DFT results

## reaction Rh(acac)(cod)* → Rh(cod)* + acac* on Rh(211), acac: acetylacetonate, cod: 1,5-cyclooctadiene
optB88-vdW//rev-vdW-DF2 results
remark: this method puts whole depositions too far uphill
reaction energy with each species adsorbed separately: -0.80 eV

## α-cristobalite SiO$_2$(101) surface with 4.9 single silanol groups/nm², reaction O-Zr(NEtMe)3* + NH2 → O-Zr(NEtMe)2(NMeCHMe)* + NH3 (hydrogen abstraction by a radical; following O-H* + Zr(NEtMe)4 → O-Zr(NEtMe)3* + HNEtMe; the grafted Zr is bonded to one O and one OH of the surface), simulation cell of area 1.63 nm²
HSE06-D3(BJ)//r²SCAN+rVV10 results
remark: not checked against measurements
E(separated products) − E(separated reactants): -0.80 eV
reaction energy at the best site found, after byproduct desorption and relative to the separated reactants: -0.96 eV
ΔE (separated reactants → adsorbed products, before desorption): -1.00 eV
gaseous product desorption energy: 0.20 eV

## elementary step NH$_3$* → NH$_2$* + H* on CH$_2$CHCH$_2$-covered Ir(111) with 2.9 preadsorbed CH$_2$CHCH$_2$ per nm², A = 1.03 nm²
r²SCAN+rVV10//rev-vdW-DF2 results
remark: not checked against measurements
reaction energy with each species adsorbed separately: -0.09 eV